First-principles data

| crystal | space group | theory | remark | result | experimental value |
|---|---|---|---|---|---|
| CaN<sub>4</sub> | P4/mbm | r2SCAN meta-GGA | - | formation energy from the elements -0.3 eV atom⁻¹ | - |
| CaAl<sub>2</sub>O<sub>4</sub> | P6<sub>3</sub>mc | r2SCAN meta-GGA | - | formation energy from the elements -3.1 eV atom⁻¹ | CaAl2O4 (P21/c): formation enthalpy = -560 kcal/mol (298 K) |
| Ca<sub>2</sub>Cu<sub>3</sub>Zn<sub>8</sub>Al<sub>6</sub> (11-20) | R-3m | DFT (PBEsol) | - | surface energy σ 1.1 J/m² | - |
| Zr<sub>5</sub>Ge<sub>3</sub> | P6<sub>3</sub>/mcm | linear response in r2SCAN | - | electron-phonon coupling strength 0.27 | - |
| Nb<sub>4</sub>C<sub>3</sub>Cl<sub>2</sub> | P-3m1 | vdW-DF3-opt2 | - | formation energy from the elements -0.9 eV atom⁻¹ | - |
| PrCd<sub>3</sub>P<sub>3</sub> | P6<sub>3</sub>/mmc | HSE06 hybrid DFT | 4f levels left out | calculated E<sub>gap</sub> 1.0 eV | - |
| NaAlSi<sub>8</sub>(CN<sub>2</sub>)<sub>6</sub>N<sub>8</sub> | P2 | PBE0 | - | calculated minimum direct band gap 6.49 eV; density ρ 2.14 g/cm³; E<sub>hull</sub> (compound itself excluded from the hull) 84 meV per atom | - |
| beta-KBiP2Se6 | - | r2SCAN meta-GGA | - | formation energy from the elements -0.5 eV atom⁻¹ | - |